When Mn occupying Si sites at the coincidence-lattice interface of tetragonal MoSi2(110) against Ti-terminated TiN(111) (solute replacing the most compressed Si atom, one per 0.71 nm², 4:9 surface-cell coincidence, 0.1° rotation, strain on TiN 0.9% and 0.6%) is calculated with DFT-r2SCAN (remark: not checked against measurements; an idealized interface, with no sites tried inside the TiN), the ΔE_seg from a substitutional site in bulk MoSi2 (negative = attractive) is 0.01 eV. We ran DFT-r2SCAN on P substituting for Si at the (211) twin boundary in C11b MoSi2 (substituting for Si 3.4 Å from the boundary plane, one solute atom per 0.85 nm²) (remark: not checked against measurements) and found that its ΔE_seg from a substitutional site in bulk MoSi2 (negative = attractive) is -0.02 eV. When Sb_Si substitution at the coincidence-site-lattice interface between tetragonal MoSi2(110) and β-Si3N4(0001) (solute replacing the most compressed Si atom, one per 0.53 nm², 3:1 surface-cell coincidence, 29.9° rotation, strain on Si3N4 3.1% and 2.8%) is calculated with DFT-r2SCAN (remark: not checked against measurements; an idealized interface, with no sites tried inside the Si3N4), the ΔE_seg from a substitutional site in bulk MoSi2 (negative = attractive) is -0.60 eV. We ran DFT-r2SCAN on substitutional Al on Mo sites at the MoSi2(110)/TaN(0001) interface (tetragonal MoSi2, Ta-terminated WC-type TaN) (most open Mo site, solute density 1/0.71 nm⁻², coincidence cell 4:9, twist 0.1°, ε(TaN) = 2.8%, 2.5%) (remark: not checked against measurements; an idealized interface, with no sites tried inside the TaN) and found that its ΔE_seg from a substitutional site in bulk MoSi2 (negative = attractive) is -2.04 eV.